Relaxed structures from a DFT study of these cases:
- Si on Ga's site with added H near the interface of Al2O3 on GaN(0001)
- Si on Ga's site near the interface of Al2O3 on GaN(0001)

They can include metastable forms and reference structures, such as a clean host or a free molecule. Learned potentials proposed many of the starting structures, and made any amorphous part.

A periodic cell (Al52Ga74H4N75O79Si, net moment 1 μB), relaxed in r2SCAN:
285
Lattice="11.4785 0 0 -0.4415 11.47 0 -0.3313 -0.3754 23.6772" pbc="T T T"
N 7.862 5.5 0.041
N 0.795 10.09 0.031
N 8.74 2.459 0.107
N 2.522 4.008 0.081
N 10.953 4.789 0.13
N 6.539 0.174 0.228
N 0.335 1.686 0.193
N 4.746 6.267 0.172
N 1.686 7.061 0.247
N 6.965 8.555 0.154
N 3.904 9.366 0.196
N 10.044 7.832 0.289
N 9.157 10.888 0.29
Ga 5.159 1.486 0.669
Ga 2.158 2.196 0.7
Ga 7.353 3.739 0.671
Ga 4.312 4.468 0.749
Ga 2.542 10.629 0.746
Ga 8.299 0.734 0.847
Ga 10.474 3.008 0.766
Ga 1.225 5.246 0.805
Ga 9.574 6.007 0.806
Ga 6.555 6.75 0.772
Ga 3.48 7.574 0.821
Ga 0.343 8.358 0.809
Ga 5.671 9.83 0.826
Ga 10.969 11.335 0.801
Ga 8.686 9.082 0.889
N 5.182 1.443 2.663
N 2.11 2.207 2.673
N 10.503 2.97 2.72
N 7.396 3.733 2.674
N 4.305 4.492 2.712
N 6.525 6.789 2.734
N 0.354 8.332 2.746
N 2.532 10.62 2.723
N 8.287 0.693 2.775
N 1.226 5.277 2.757
N 9.615 6.026 2.768
N 3.425 7.564 2.769
N 8.733 9.085 2.822
N 5.652 9.855 2.764
N 10.96 11.365 2.754
Ga 3.429 0.94 3.341
Ga 5.639 3.217 3.332
Ga 6.506 0.189 3.366
Ga 0.356 1.696 3.358
Ga 8.724 2.487 3.369
Ga 2.549 3.981 3.359
Ga 10.939 4.744 3.385
Ga 7.837 5.502 3.36
Ga 4.758 6.272 3.357
Ga 1.659 7.059 3.388
Ga 10.078 7.808 3.383
Ga 6.958 8.566 3.405
Ga 3.875 9.36 3.369
Ga 0.792 10.093 3.397
Ga 9.176 10.888 3.397
N 6.515 0.181 5.316
N 3.402 0.921 5.304
N 0.352 1.663 5.319
N 8.738 2.47 5.326
N 5.639 3.227 5.295
N 2.527 4.006 5.321
N 10.941 4.739 5.339
N 7.86 5.536 5.316
N 4.733 6.299 5.314
N 6.993 8.581 5.349
N 3.873 9.356 5.322
N 9.184 10.88 5.345
N 1.552 7.149 5.39
N 10.212 7.847 5.389
N 0.749 9.95 5.395
Ga 4.31 4.5 5.933
Ga 8.282 0.685 5.966
Ga 5.179 1.444 5.951
Ga 2.099 2.206 5.979
Ga 10.507 2.945 5.982
Ga 7.407 3.741 5.955
Ga 1.203 5.263 5.998
Ga 9.625 6.014 5.975
Ga 6.521 6.797 5.956
Ga 3.424 7.585 5.961
Si 0.344 8.317 5.984
Ga 8.76 9.103 5.984
Ga 5.648 9.87 5.962
Ga 2.551 10.612 5.982
Ga 10.937 11.368 6.003
N 0.345 8.311 7.772
N -0.078 -0.101 7.947
N 8.289 0.668 7.917
N 5.17 1.449 7.896
N 2.092 2.2 7.936
N 10.515 2.946 7.941
N 7.411 3.74 7.905
N 4.31 4.511 7.874
N 9.606 6.019 7.915
N 6.535 6.814 7.897
N 3.42 7.576 7.899
N 8.766 9.09 7.924
N 5.632 9.882 7.907
N 2.531 10.625 7.92
N 1.21 5.261 7.956
Ga 8.733 2.45 8.548
Ga 5.631 3.232 8.511
Ga 2.57 3.977 8.547
Ga 4.765 6.297 8.494
Ga 6.974 8.615 8.521
Ga 3.868 9.364 8.545
Ga 6.508 0.205 8.563
Ga 3.421 0.934 8.586
Ga 0.347 1.669 8.634
Ga 10.899 4.739 8.587
Ga 7.835 5.526 8.562
Ga 1.677 7.05 8.556
Ga 10.057 7.784 8.566
Ga 0.79 10.087 8.592
Ga 9.187 10.884 8.586
N 5.628 3.253 10.438
N 4.775 6.322 10.413
N 6.988 8.667 10.45
N 6.482 0.253 10.51
N 3.396 0.923 10.538
N 8.738 2.45 10.486
N 2.598 3.976 10.505
N 7.812 5.535 10.522
N 1.686 7.036 10.532
N 10.08 7.756 10.514
N 3.853 9.375 10.48
N 0.796 10.005 10.549
N 9.213 10.887 10.526
N 0.343 1.63 10.627
N 10.872 4.741 10.557
Ga 1.22 5.217 10.999
Ga 10.473 2.924 11.148
Ga 7.391 3.719 11.054
Ga 4.374 4.559 11.074
Ga 6.506 6.87 11.072
Ga 3.482 7.588 11.084
Ga 8.774 9.108 11.084
Ga 5.631 9.926 11.068
Ga 8.275 0.669 11.185
Ga 5.139 1.522 11.18
Ga 2.119 2.212 11.2
Ga 2.534 10.609 11.2
Ga 9.535 6.021 11.272
Ga 0.337 8.236 11.256
Ga -0.512 11.266 11.291
H 8.306 0.603 12.719
O 1.109 5.033 12.832
O 6.572 7.393 12.834
O 7.315 3.365 12.878
O 4.778 4.787 12.916
O 3.868 7.512 12.888
O 9.077 8.956 12.912
O 5.324 10.007 12.881
O 4.768 1.948 12.957
O 1.837 2.454 13.038
O 10.399 3.005 13.086
O 9.027 6.137 13.132
O -0.245 10.696 13.083
O 2.549 10.834 13.082
O 0.225 7.851 13.158
Al 5.605 3.317 13.748
Al 8.132 7.676 13.658
Al 0.519 3.589 13.789
Al 5.284 8.394 13.807
Al 8.731 2.907 13.886
Al 4.026 6.071 13.918
Al 0.842 6.379 13.936
Al 4.153 10.912 13.944
Al 10.567 9.197 14.067
Al 1.13 11.133 14.296
Al 2.864 2.396 14.504
O 8.658 1.337 14.752
O -0.285 5.237 14.827
O 2.427 6.2 14.764
Al 9.341 5.742 14.91
O 6.964 8.629 14.851
O 5.546 0.474 15.012
O 4.122 3.607 14.994
O 4.24 9.431 14.974
O 5.077 6.869 15.061
O 9.652 7.63 15.1
O 3.062 0.738 15.204
O 0.424 0.782 15.167
O 6.651 2.983 15.23
O 8.976 4.025 15.183
O 0.712 9.623 15.229
O 9.441 10.249 15.208
Al 10.149 0.505 15.365
O 1.374 3.142 15.352
Al 7.03 1.181 15.594
O 7.526 5.949 15.649
Al 7.961 9.647 15.94
Al 6.499 7.326 16.123
Al 7.461 4.229 16.289
Al 4.507 0.845 16.5
Al 2.42 6.497 16.511
Al 0.634 1.98 16.627
Al -0.159 5.074 16.632
O 7.261 11.1 16.562
Al 4.343 3.969 16.723
Al 4.069 9.165 16.664
O 10.333 1.448 16.836
O 2.588 8.221 16.849
O 0.744 6.508 16.905
Al 0.977 9.102 16.888
O 9.728 5.832 16.958
Al 9.621 7.618 17.018
O 7.97 8.278 17.08
O 6.151 1.446 17.211
O 3.816 2.371 17.277
O 5.329 8.063 17.35
O 5.921 4.531 17.367
O 3.227 5.218 17.416
O 10.766 8.911 17.433
O -0.001 3.561 17.503
O 3.979 10.76 17.463
O 8.505 3.824 17.772
Al 9.562 2.462 18.023
Al 7.149 0.372 18.082
O 1.514 1.394 18.11
O 1.556 9.86 18.472
Al 9.058 5.366 18.695
O 8.496 1.194 18.76
Al 3.295 2.323 18.963
O 9.695 7.231 19.003
Al 5.071 7.684 19.064
Al 10.266 9.309 19.116
Al 1.53 -0.017 19.203
Al 5.89 4.643 19.195
O 2.132 3.681 19.349
O 5.906 10.803 19.257
O -0.632 11.026 19.307
Al 0.308 3.479 19.383
O 10.706 4.968 19.442
Al 2.927 5.324 19.375
O 4.647 6.018 19.422
O 3.746 8.819 19.424
O 8.678 10.127 19.356
Al 4.091 10.66 19.362
O 10.566 2.203 19.5
O 1.674 6.647 19.461
O 3.394 0.609 19.602
Al 1.943 8.451 19.65
Al 9.862 0.507 19.681
O 4.803 3.278 19.668
O 7.533 5.212 19.704
Al -0.196 6.672 19.815
O 6.495 8.1 19.941
Al 7.11 9.693 19.871
O 0.113 8.509 20.078
O 1.578 -0.276 21.135
O 6.73 2.092 21.338
O 0.533 3.632 21.311
O 3.042 5.14 21.303
O 3.977 10.626 21.328
O 9.323 0.632 21.414
O 5.803 4.776 21.534
O 2.038 8.654 21.472
O 3.401 2.29 21.555
Al 5.236 2.944 21.552
O 8.962 3.861 21.581
Al 7.6 5.134 21.647
O 10.782 6.321 21.557
O 7.24 9.762 21.641
Al 3.162 0.462 21.675
O 8.018 6.923 21.726
O 4.827 7.647 21.749
O 10.023 9.265 21.74
Al 0.473 9.596 21.759
Al 8.345 2.136 21.895
Al 2.231 3.647 21.867
Al 10.606 4.523 21.923
Al 6.629 8.072 21.89
Al 4.475 5.9 21.985
Al 3.662 9.008 22.015
Al 9.625 7.528 22.138
Al 8.764 10.481 22.146
H -0.018 1.284 22.848
H 6.243 -0.233 22.884
H 1.359 6.705 22.903
N 5.259 2.867 23.645
N 3.09 0.511 23.652

A periodic cell (Al52Ga74H4N75O79Si, charge +1), relaxed in r2SCAN:
285
Lattice="11.4785 0 0 -0.4415 11.47 0 -0.3313 -0.3754 23.6772" pbc="T T T"
N 0.794 10.09 0.04
N 8.739 2.459 0.115
N 2.522 4.008 0.087
N 10.952 4.789 0.135
N 7.861 5.5 0.052
N 6.537 0.174 0.236
N 0.335 1.685 0.202
N 4.744 6.267 0.18
N 6.964 8.555 0.161
N 3.901 9.366 0.2
N 1.684 7.061 0.254
N 10.042 7.831 0.296
N 9.155 10.888 0.296
Ga 5.157 1.486 0.672
Ga 2.158 2.197 0.701
Ga 7.352 3.739 0.673
Ga 2.541 10.629 0.746
Ga 8.298 0.734 0.849
Ga 10.473 3.008 0.768
Ga 4.311 4.468 0.751
Ga 1.223 5.245 0.805
Ga 9.573 6.006 0.807
Ga 6.553 6.75 0.774
Ga 3.479 7.574 0.823
Ga 0.341 8.357 0.811
Ga 5.669 9.829 0.825
Ga 10.967 11.334 0.802
Ga 8.685 9.082 0.89
N 5.181 1.442 2.67
N 2.11 2.207 2.679
N 10.504 2.97 2.725
N 7.396 3.732 2.682
N 4.304 4.492 2.719
N 6.525 6.788 2.74
N 2.531 10.619 2.728
N 8.288 0.692 2.78
N 1.226 5.276 2.762
N 9.616 6.025 2.774
N 3.424 7.564 2.773
N 0.354 8.331 2.751
N 8.734 9.084 2.827
N 5.652 9.854 2.767
N 10.961 11.365 2.759
Ga 3.428 0.94 3.341
Ga 5.639 3.216 3.331
Ga 6.506 0.188 3.365
Ga 0.356 1.696 3.357
Ga 8.725 2.486 3.368
Ga 2.548 3.981 3.359
Ga 10.94 4.744 3.384
Ga 7.837 5.502 3.359
Ga 4.758 6.272 3.356
Ga 1.658 7.058 3.387
Ga 10.078 7.808 3.382
Ga 6.958 8.566 3.403
Ga 3.874 9.36 3.368
Ga 0.792 10.092 3.397
Ga 9.176 10.887 3.395
N 6.516 0.182 5.316
N 3.402 0.922 5.305
N 0.352 1.663 5.319
N 8.739 2.47 5.326
N 5.638 3.227 5.295
N 2.526 4.006 5.323
N 10.941 4.739 5.34
N 7.86 5.536 5.316
N 4.733 6.3 5.314
N 6.993 8.582 5.349
N 3.873 9.357 5.321
N 9.185 10.88 5.345
N 1.553 7.147 5.391
N 10.212 7.846 5.39
N 0.749 9.95 5.396
Ga 5.18 1.444 5.948
Ga 4.311 4.501 5.931
Ga 8.283 0.685 5.963
Ga 2.098 2.206 5.979
Ga 10.507 2.945 5.981
Ga 7.408 3.741 5.953
Ga 1.203 5.263 5.998
Ga 9.625 6.014 5.973
Ga 6.522 6.797 5.954
Ga 3.425 7.586 5.959
Si 0.344 8.316 5.984
Ga 8.76 9.103 5.982
Ga 5.649 9.87 5.959
Ga 2.551 10.612 5.981
Ga 10.937 11.368 6.002
N 0.346 8.31 7.771
N -0.075 -0.102 7.944
N 8.292 0.667 7.912
N 5.172 1.448 7.891
N 2.093 2.2 7.934
N 10.518 2.945 7.938
N 7.414 3.739 7.899
N 4.311 4.51 7.869
N 9.608 6.018 7.91
N 6.537 6.813 7.893
N 3.422 7.575 7.895
N 8.768 9.089 7.919
N 5.634 9.879 7.901
N 2.532 10.625 7.917
N 1.211 5.261 7.954
Ga 8.735 2.449 8.546
Ga 5.633 3.232 8.505
Ga 2.572 3.976 8.546
Ga 4.767 6.296 8.491
Ga 6.975 8.614 8.518
Ga 3.87 9.364 8.543
Ga 6.51 0.203 8.558
Ga 3.422 0.934 8.584
Ga 0.349 1.668 8.634
Ga 10.899 4.739 8.585
Ga 7.836 5.525 8.559
Ga 1.68 7.05 8.554
Ga 10.058 7.783 8.564
Ga 0.792 10.087 8.591
Ga 9.189 10.882 8.583
N 5.63 3.254 10.428
N 4.777 6.321 10.408
N 6.989 8.666 10.443
N 6.486 0.25 10.5
N 3.396 0.924 10.533
N 8.74 2.451 10.479
N 2.598 3.977 10.5
N 10.874 4.741 10.549
N 7.814 5.535 10.515
N 1.687 7.037 10.524
N 10.082 7.756 10.507
N 3.854 9.375 10.473
N 0.797 10.006 10.544
N 9.216 10.886 10.52
N 0.346 1.631 10.622
Ga 1.222 5.219 10.998
Ga 10.474 2.924 11.148
Ga 7.391 3.719 11.051
Ga 4.376 4.556 11.071
Ga 6.507 6.869 11.072
Ga 3.486 7.588 11.08
Ga 8.775 9.108 11.084
Ga 5.633 9.924 11.066
Ga 8.277 0.668 11.181
Ga 5.145 1.52 11.169
Ga 2.123 2.213 11.204
Ga 2.536 10.609 11.199
Ga 9.536 6.021 11.269
Ga 0.338 8.237 11.254
Ga -0.511 11.266 11.29
H 8.314 0.601 12.713
O 1.106 5.04 12.827
O 6.578 7.392 12.83
O 4.788 1.938 12.941
O 7.317 3.369 12.87
O 4.775 4.782 12.909
O 3.871 7.51 12.88
O 9.081 8.954 12.906
O 5.325 10.006 12.874
O 1.837 2.462 13.036
O 10.397 3.009 13.077
O 9.036 6.136 13.122
O 0.23 7.852 13.146
O -0.242 10.7 13.076
O 2.55 10.833 13.075
Al 5.605 3.31 13.744
Al 8.137 7.676 13.659
Al 0.512 3.6 13.79
Al 5.288 8.395 13.806
Al 8.727 2.907 13.887
Al 4.03 6.071 13.912
Al 0.845 6.384 13.938
Al 4.156 10.913 13.94
Al 10.569 9.199 14.069
Al 1.132 11.133 14.299
Al 2.848 2.399 14.516
O 8.659 1.334 14.746
O -0.282 5.234 14.822
O 2.432 6.197 14.758
O 6.966 8.63 14.846
Al 9.345 5.741 14.907
O 5.545 0.475 15.009
O 4.122 3.599 14.987
O 4.244 9.432 14.969
O 5.081 6.869 15.055
O 9.654 7.628 15.092
O 3.06 0.735 15.196
O 0.424 0.779 15.172
O 6.657 2.982 15.221
O 8.98 4.024 15.18
O 0.708 9.616 15.222
O 9.441 10.249 15.204
Al 10.148 0.505 15.368
O 1.365 3.143 15.353
Al 7.032 1.179 15.591
O 7.53 5.95 15.64
Al 7.96 9.648 15.938
Al 6.502 7.326 16.121
Al 7.463 4.229 16.283
Al 4.51 0.845 16.497
Al 2.426 6.5 16.506
Al 0.629 1.982 16.633
Al -0.154 5.077 16.631
O 7.262 11.102 16.561
Al 4.34 3.968 16.718
Al 4.072 9.169 16.66
O 10.33 1.454 16.837
O 2.593 8.223 16.845
O 0.744 6.521 16.881
Al 0.975 9.091 16.884
O 9.732 5.832 16.957
Al 9.62 7.616 17.017
O 7.97 8.277 17.076
O 6.152 1.449 17.207
O 3.813 2.37 17.27
O 5.33 8.063 17.347
O 5.919 4.533 17.358
O 3.223 5.216 17.412
O 10.763 8.911 17.431
O 0.003 3.568 17.508
O 3.979 10.762 17.462
O 8.502 3.827 17.77
Al 9.555 2.462 18.028
Al 7.145 0.374 18.081
O 1.518 1.4 18.116
O 1.552 9.856 18.472
Al 9.057 5.367 18.696
O 8.493 1.193 18.764
Al 3.283 2.32 18.954
O 9.693 7.228 19.004
Al 5.07 7.684 19.061
Al 10.266 9.311 19.113
Al 1.53 -0.019 19.204
Al 5.886 4.641 19.185
O 5.904 10.804 19.258
O -0.633 11.028 19.307
Al 0.305 3.479 19.387
O 2.131 3.681 19.358
Al 2.924 5.325 19.375
O 4.645 6.016 19.421
O 3.744 8.818 19.431
O 8.678 10.126 19.369
Al 4.09 10.659 19.362
O 10.563 2.204 19.503
O 10.7 4.966 19.456
O 1.667 6.647 19.458
O 3.391 0.609 19.607
Al 9.861 0.508 19.686
O 4.8 3.277 19.667
O 7.527 5.208 19.706
Al 1.94 8.451 19.651
Al -0.202 6.673 19.821
O 6.491 8.102 19.946
Al 7.107 9.695 19.875
O 0.107 8.512 20.084
O 1.575 -0.277 21.142
O 0.53 3.627 21.32
O 3.038 5.143 21.31
O 3.975 10.626 21.335
O 9.323 0.634 21.422
O 6.726 2.088 21.351
Al 5.232 2.944 21.545
O 5.799 4.773 21.546
O 2.034 8.65 21.477
O 3.403 2.29 21.566
O 8.957 3.861 21.59
Al 7.595 5.132 21.644
O 10.781 6.323 21.566
O 7.236 9.762 21.648
Al 3.161 0.461 21.675
O 8.014 6.92 21.733
O 4.826 7.645 21.759
O 10.023 9.264 21.755
Al 0.47 9.594 21.76
Al 8.343 2.135 21.9
Al 2.231 3.646 21.867
Al 10.603 4.523 21.921
Al 6.626 8.071 21.891
Al 4.473 5.899 21.989
Al 3.659 9.006 22.014
Al 9.622 7.527 22.143
Al 8.762 10.48 22.148
H 6.24 -0.231 22.892
H -0.018 1.283 22.857
H 1.358 6.705 22.911
N 3.089 0.511 23.661
N 5.258 2.866 23.66

A periodic cell (Al52Ga74H4N75O79Si, charge +1), relaxed in HSE06:
285
Lattice="11.4785 0 0 -0.4415 11.47 0 -0.3313 -0.3754 23.6772" pbc="T T T"
N 0.794 10.091 0.044
N 8.74 2.458 0.122
N 2.523 4.008 0.085
N 10.954 4.788 0.137
N 7.861 5.501 0.057
N 6.537 0.173 0.242
N 0.335 1.686 0.209
N 4.744 6.269 0.182
N 6.964 8.556 0.164
N 3.901 9.366 0.199
N 1.684 7.062 0.26
N 10.042 7.832 0.296
N 9.157 10.889 0.293
Ga 5.157 1.486 0.674
Ga 2.159 2.198 0.702
Ga 7.353 3.74 0.674
Ga 2.542 10.629 0.745
Ga 10.474 3.009 0.772
Ga 4.31 4.47 0.751
Ga 1.224 5.245 0.805
Ga 9.575 6.006 0.806
Ga 6.553 6.752 0.773
Ga 3.478 7.575 0.824
Ga 0.341 8.358 0.813
Ga 5.668 9.829 0.826
Ga 10.967 11.335 0.804
Ga 8.299 0.732 0.851
Ga 8.686 9.083 0.888
N 5.182 1.443 2.672
N 2.111 2.208 2.681
N 10.504 2.971 2.729
N 7.397 3.733 2.683
N 4.304 4.493 2.719
N 6.525 6.79 2.74
N 2.531 10.62 2.728
N 8.289 0.692 2.781
N 1.227 5.277 2.762
N 9.617 6.026 2.774
N 3.424 7.565 2.776
N 0.354 8.332 2.753
N 8.735 9.085 2.825
N 5.651 9.855 2.768
N 10.961 11.365 2.761
Ga 3.429 0.94 3.341
Ga 5.639 3.218 3.33
Ga 6.507 0.189 3.365
Ga 0.356 1.696 3.358
Ga 8.725 2.487 3.369
Ga 2.549 3.982 3.36
Ga 10.941 4.746 3.385
Ga 7.838 5.503 3.358
Ga 4.758 6.274 3.356
Ga 1.658 7.06 3.387
Ga 10.078 7.809 3.382
Ga 6.959 8.567 3.402
Ga 3.874 9.361 3.369
Ga 0.792 10.092 3.397
Ga 9.177 10.888 3.396
N 6.516 0.183 5.316
N 3.402 0.922 5.306
N 0.353 1.663 5.32
N 8.74 2.472 5.326
N 5.638 3.229 5.295
N 2.526 4.008 5.324
N 10.942 4.741 5.34
N 7.862 5.539 5.315
N 4.733 6.302 5.315
N 6.995 8.583 5.349
N 3.874 9.358 5.322
N 9.185 10.882 5.345
N 1.554 7.149 5.392
N 10.213 7.848 5.39
N 0.75 9.952 5.396
Ga 5.18 1.446 5.947
Ga 4.311 4.503 5.93
Ga 8.283 0.687 5.962
Ga 2.099 2.207 5.979
Ga 10.508 2.947 5.98
Ga 7.408 3.744 5.95
Ga 1.203 5.265 5.998
Ga 9.628 6.016 5.972
Ga 6.523 6.799 5.953
Ga 3.426 7.589 5.96
Si 0.346 8.318 5.982
Ga 8.762 9.105 5.981
Ga 5.65 9.871 5.958
Ga 2.553 10.612 5.981
Ga 10.937 11.368 6.002
N 0.348 8.313 7.769
N -0.074 -0.099 7.944
N 8.293 0.67 7.91
N 5.173 1.45 7.89
N 2.094 2.203 7.933
N 10.52 2.948 7.935
N 7.414 3.742 7.896
N 4.31 4.513 7.868
N 9.609 6.02 7.909
N 6.538 6.815 7.891
N 3.423 7.577 7.895
N 8.769 9.091 7.918
N 5.635 9.881 7.899
N 2.533 10.627 7.916
N 1.212 5.263 7.953
Ga 8.735 2.454 8.54
Ga 5.634 3.235 8.503
Ga 2.572 3.979 8.546
Ga 4.768 6.298 8.491
Ga 6.976 8.616 8.516
Ga 3.871 9.367 8.541
Ga 6.511 0.205 8.555
Ga 3.423 0.937 8.583
Ga 0.35 1.671 8.633
Ga 10.901 4.741 8.584
Ga 7.838 5.528 8.557
Ga 1.681 7.051 8.551
Ga 10.059 7.785 8.559
Ga 0.793 10.089 8.589
Ga 9.19 10.885 8.581
N 5.631 3.258 10.424
N 4.78 6.321 10.408
N 6.991 8.67 10.441
N 6.488 0.251 10.496
N 3.396 0.928 10.531
N 8.741 2.459 10.471
N 2.598 3.982 10.499
N 10.875 4.745 10.547
N 7.814 5.538 10.513
N 1.689 7.039 10.522
N 10.084 7.758 10.503
N 3.855 9.378 10.471
N 0.801 10.006 10.542
N 9.219 10.888 10.518
N 0.345 1.635 10.621
Ga 7.391 3.721 11.05
Ga 1.221 5.222 10.999
Ga 10.474 2.929 11.147
Ga 4.377 4.557 11.074
Ga 6.511 6.874 11.07
Ga 3.489 7.59 11.076
Ga 8.777 9.11 11.081
Ga 5.634 9.927 11.064
Ga 8.28 0.677 11.168
Ga 5.148 1.523 11.164
Ga 2.123 2.218 11.204
Ga 2.538 10.613 11.199
Ga 9.536 6.025 11.265
Ga 0.34 8.237 11.252
Ga -0.507 11.267 11.287
H 8.325 0.631 12.705
O 1.096 5.041 12.827
O 6.587 7.4 12.826
O 4.796 1.935 12.933
O 7.315 3.37 12.867
O 4.765 4.777 12.916
O 3.882 7.512 12.874
O 9.089 8.955 12.903
O 5.323 10.005 12.872
O 1.839 2.468 13.037
O 10.395 3.012 13.075
O 9.039 6.142 13.121
O 0.234 7.85 13.146
O -0.234 10.7 13.075
O 2.552 10.833 13.078
Al 5.601 3.301 13.745
Al 8.146 7.679 13.659
Al 0.511 3.599 13.788
Al 5.296 8.396 13.803
Al 8.72 2.908 13.886
Al 4.037 6.08 13.909
Al 0.843 6.382 13.941
Al 4.156 10.909 13.942
Al 10.575 9.203 14.065
Al 1.132 11.128 14.305
Al 2.84 2.394 14.522
O 8.661 1.334 14.744
O -0.283 5.235 14.823
O 2.438 6.199 14.752
O 6.973 8.631 14.842
Al 9.342 5.744 14.907
O 5.541 0.476 15.006
O 4.124 3.577 14.997
O 5.088 6.878 15.048
O 4.252 9.431 14.97
O 9.646 7.629 15.093
O 3.057 0.734 15.2
O 0.425 0.774 15.178
O 6.664 2.98 15.216
O 8.974 4.031 15.174
O 0.705 9.612 15.224
O 9.447 10.253 15.199
O 1.357 3.138 15.35
Al 10.15 0.508 15.368
Al 7.031 1.176 15.584
O 7.53 5.952 15.653
Al 7.971 9.645 15.929
Al 6.506 7.333 16.116
Al 7.465 4.229 16.282
Al 4.511 0.841 16.496
Al 2.431 6.495 16.501
O 7.269 11.099 16.549
Al 0.629 1.983 16.636
Al -0.153 5.081 16.63
Al 4.342 3.955 16.724
Al 4.074 9.164 16.659
O 10.333 1.465 16.83
O 2.596 8.219 16.839
O 0.749 6.525 16.868
Al 0.971 9.073 16.881
O 9.734 5.83 16.956
Al 9.614 7.612 17.018
O 7.97 8.282 17.072
O 6.157 1.437 17.198
O 3.817 2.361 17.284
O 5.33 8.059 17.348
O 5.919 4.519 17.363
O 3.225 5.211 17.41
O 10.76 8.903 17.433
O 0.014 3.574 17.509
O 3.982 10.757 17.462
O 8.507 3.826 17.768
Al 9.553 2.459 18.026
Al 7.15 0.361 18.069
O 1.511 1.402 18.125
O 1.544 9.847 18.469
Al 9.06 5.36 18.697
O 8.498 1.18 18.753
Al 3.289 2.319 18.967
O 9.692 7.216 19
Al 5.068 7.685 19.063
Al 10.273 9.315 19.112
Al 1.531 -0.024 19.201
Al 5.887 4.64 19.187
O 5.908 10.798 19.251
O -0.633 11.03 19.309
Al 0.307 3.475 19.383
O 2.134 3.679 19.367
Al 2.926 5.324 19.376
O 4.646 6.016 19.418
O 3.74 8.817 19.43
O 8.684 10.121 19.382
Al 4.09 10.655 19.359
O 10.557 2.206 19.498
O 10.702 4.962 19.456
O 1.664 6.646 19.456
O 3.389 0.603 19.605
Al 9.86 0.508 19.687
O 4.803 3.28 19.675
O 7.529 5.199 19.708
Al 1.935 8.449 19.651
Al -0.206 6.669 19.819
Al 7.109 9.695 19.88
O 6.484 8.107 19.952
O 0.103 8.506 20.085
O 1.577 -0.283 21.139
O 0.531 3.628 21.319
O 3.043 5.142 21.31
O 3.972 10.623 21.331
O 9.318 0.635 21.422
O 6.729 2.102 21.361
O 2.031 8.649 21.475
O 3.404 2.286 21.562
Al 5.234 2.95 21.552
O 8.959 3.861 21.598
O 5.8 4.778 21.551
Al 7.596 5.13 21.648
O 10.774 6.32 21.564
Al 3.16 0.457 21.673
O 8.011 6.92 21.735
O 7.24 9.759 21.65
O 4.824 7.645 21.762
O 10.028 9.262 21.761
Al 0.471 9.594 21.763
Al 8.343 2.139 21.908
Al 2.233 3.646 21.86
Al 10.604 4.523 21.92
Al 6.625 8.071 21.894
Al 4.474 5.899 21.992
Al 3.655 9.006 22.011
Al 9.62 7.526 22.143
Al 8.765 10.478 22.145
H 6.241 -0.233 22.9
H -0.02 1.285 22.867
H 1.358 6.707 22.919
N 3.089 0.512 23.662
N 5.258 2.867 23.666
